Calculated properties

formula, space group, functional, result
orthorhombic Y5Te3(021), Pnma, r²SCAN, E_vac − EF 3.14 eV
Cr8Ru, I4/mmm, r²SCAN+rVV10, formation energy 0.05 eV per atom